Q: What does r2SCAN+rVV10 give for Hg2I3Br (space group Cm)?
A: The net magnetic moment μ is 0.00 μ_B/atom.

Q: What does r2SCAN+rVV10 give for SeTe7Zn8 (space group P-42m)?
A: The net magnetic moment μ is 0.00 μ_B/atom.